{"formula": "tetragonal Nb5Si3", "sg": "I4/mcm", "case": "Vac_{Nb}[0] defect, Nb-rich growth conditions, 4c site at fractional coordinates (0, 0, 0)", "xc": "r2SCAN meta-GGA", "defect formation energy without geometry optimisation [eV]": 3.45, "Δμ_tot [Bohr magnetons]": 0.0}
{"formula": "cubic ordered InSb0.125As0.875(111) surface", "sg": "F-43m", "case": "terminated by a half-occupied layer of In over In and, on the other side, terminated by a half-occupied layer of In over SbAs3", "xc": "r2SCAN+rVV10", "average surface energy of the two slab faces [J m-2]": 0.88, "mean tensile surface stress τ (in-plane average) [N/m]": 1.0}
{"formula": "hexagonal Sc6NiTe2(0001) surface", "sg": "P-62m", "case": "terminated by Sc3Ni over Sc3Te2", "xc": "r2SCAN meta-GGA", "work function φ [eV]": 3.25}
{"formula": "B2 HfCo", "sg": "Pm-3m", "case": "Vac_{Co}[0] defect, Co-rich", "xc": "r2SCAN meta-GGA", "defect formation energy without geometry optimisation [eV]": 2.07, "Δμ_tot [Bohr magnetons]": -2.6}
{"formula": "triclinic C16H15NO3S2", "sg": "P-1", "case": "Vac_{O} defect, 2i Wyckoff site with reduced coordinates (0.31, 0.59, 0.28)", "xc": "DD-RSH-CAM", "(1-/0) acceptor level above the valence band [eV]": 4.19, "(1-/0) acceptor level below the conduction band [eV]": 0.65, "(2-/1-) double acceptor level above the valence band [eV]": 4.39, "(2-/1-) double acceptor level below the conduction band [eV]": 0.45}
{"formula": "monoclinic CsGaSe3", "sg": "P2_1/c", "case": "N_{Se} defect, crystallographic site 4e at (0.05, 0.68, 0.86), synthesis conditions most favoring the defect", "xc": "r2SCAN+rVV10 with HSE06 band edges", "ΔEf(q = +1) with the Fermi energy at the VBM [eV]": 3.47, "ΔEf(q = 0) with the Fermi energy at the VBM [eV]": 3.45, "ΔEf(q = -1) with the Fermi energy at the VBM [eV]": 5.07}
{"formula": "orthorhombic Y3O4Br", "sg": "Cmcm", "case": "O_{i} defect", "xc": "HSE06 hybrid DFT", "(2-/0) transition level above the valence band [eV]": 2.87, "(2-/0) transition level below the conduction band [eV]": 2.90}
{"formula": "Mg4SnSe6", "sg": "Cc", "case": "N on Se's site, site 4a at 0.34 0.22 0.54, in the growth that favours it most", "xc": "r2SCAN+rVV10 with HSE06 band edges", "ΔEf(q = +1) with the Fermi energy at the VBM [eV]": 2.14, "ΔEf(q = 0) with the Fermi energy at the VBM [eV]": 2.88, "ΔEf(q = -1) with the Fermi energy at the VBM [eV]": 3.76}
{"formula": "orthorhombic ordered Hg0.25Zn0.75S(010) surface", "sg": "Pmn2_1", "case": "terminated by HgZnS over S, from the bulk band edges", "xc": "r2SCAN meta-GGA", "ionization potential [eV]": 6.13}
{"formula": "Zn3Mn3O8", "sg": "C2/m", "case": "(20-1) surface, ending in Zn over Zn and O, from the bulk band edges", "xc": "r2SCAN meta-GGA", "EA [eV]": 4.73}
{"formula": "orthorhombic BiFeO3", "xc": "r2SCAN+U", "ΔEf [eV atom⁻¹]": -1.51}
{"formula": "cubic Mg2C", "sg": "Fm-3m", "case": "Al_{C} defect", "xc": "r2SCAN with HSE06 band edges", "number of unpaired electrons in the +2 charge state": 3, "number of unpaired electrons in the +1 charge state": 2, "number of unpaired electrons in the 0 charge state": 1, "number of unpaired electrons in the -1 charge state": 0.00}